DFT results

At the HSE06 level, Na1 O7 Sc1 V2 (#5) (on the lattice of ScAgV2O7) shows a mean nearest-neighbour distance of 1.789 Å and an average distance from the Na site to its 4 nearest neighbors of 2.364 Å. According to r2SCAN, Ge1 La4 O10 Zr1 (#38) (on the lattice of La4HfZrO10) has a mean nearest-neighbour distance of 2.124 Å and an average distance from the Ge site to its 6 nearest neighbors of 2.012 Å. According to HSE06, Cd2 O8 S1 Te1 (#115) (on the lattice of Mg2TeSO8) has a mean nearest-neighbour distance of 1.641 Å and an average distance from the Cd site to its 4 nearest neighbors of 1.979 Å. According to r2SCAN, Ag3 Au3 In5 Pd1 (#156) (on the lattice of PdNi3Au3In5) has a mean nearest-neighbour distance of 2.725 Å and an average distance from the Ag site to its 10 nearest neighbors of 2.742 Å. According to r2SCAN, F6 Ti1 Y1 (#225) (+1% biaxial strain in the (110) plane) (remark: doubtful: the cells may be in different spin or electronic states, so their differences needn't come from the stated change) has a mean nearest-neighbour distance of 2.001 Å, a shortest F–neighbor distance in the first coordination shell of 1.963 Å, a first-shell F bond distance (max.) of 2.176 Å and a perpendicular strain ε_⊥ along the (110) normal of -1.170 %. At the r2SCAN level, Ga6 Mo2 Nb1 Pt2 (#8) (on the lattice of NbMo2Pt2Al6) shows a mean nearest-neighbour distance of 2.564 Å and an average distance from the Ga site to its 12 nearest neighbors of 2.806 Å. At the HSE06 level, Al1 Li1 Se4 Zn2 (#82) (on the lattice of LiCd2AlSe4) shows a mean nearest-neighbour distance of 2.512 Å and an average distance from the Zn site to its 4 nearest neighbors of 2.562 Å. According to PBEsol, Fe1 Ni2 S4 (#12) (on the lattice of FeV2S4) has a mean nearest-neighbour distance of 2.237 Å and an average distance from the Ni site to its 6 nearest neighbors of 2.316 Å. At the r2SCAN level, L12 Mn3Ge (+1.6% biaxial strain in the (111) plane, other dimensions held) shows a mean nearest-neighbour distance of 2.690 Å, a shortest Ge–neighbor distance in the first coordination shell of 2.690 Å and a first-shell Ge bond distance (max.) of 2.719 Å. At the r2SCAN level, Mo6 Nb1 Ti1 (#123) (+4.5% shear strain between [110] and [001]) shows a mean nearest-neighbour distance of 2.699 Å, a shortest Mo–neighbor distance in the first coordination shell of 2.697 Å and a first-shell Mo bond distance (max.) of 2.787 Å. According to r2SCAN, Cu2 Hg1 Pb1 Se2 Te2 (#5) (-3% uniaxial strain along [001], other dimensions held) has a mean nearest-neighbour distance of 2.509 Å, a shortest Te–neighbor distance in the first coordination shell of 2.558 Å and a first-shell Te bond distance (max.) of 2.892 Å. At the HSE06+D3 level, XeF2 (I4/mmm) (+1.5% uniaxial strain along [001], other dimensions held) shows a mean nearest-neighbour distance of 1.995 Å, a shortest F–neighbor distance in the first coordination shell of 1.995 Å and a first-shell F bond distance (max.) of 1.995 Å. At the HSE06+D3 level, H1 In1 S1 (#6) (+2% uniaxial strain along [001], other dimensions held) shows a mean nearest-neighbour distance of 1.928 Å, a shortest S–neighbor distance in the first coordination shell of 2.519 Å and a first-shell S bond distance (max.) of 2.529 Å. According to r2SCAN, Al2 S3 Se3 Zr2 (#6) (on the lattice of Sc2Zr2Se3S3) has a mean nearest-neighbour distance of 2.551 Å and an average distance from the Al site to its 6 nearest neighbors of 2.549 Å. At the r2SCAN level, Al1 Ru3 Sn1 Y1 (#194) (+3.6% biaxial strain in the (0001) plane, other dimensions held) shows a mean nearest-neighbour distance of 2.739 Å, a shortest Y–neighbor distance in the first coordination shell of 3.339 Å and a first-shell Y bond distance (max.) of 3.526 Å. According to r2SCAN, Co1 N3 Pd1 (#161) (on the lattice of CoPdO3) has a mean nearest-neighbour distance of 1.841 Å and an average distance from the N site to its 4 nearest neighbors of 2.023 Å.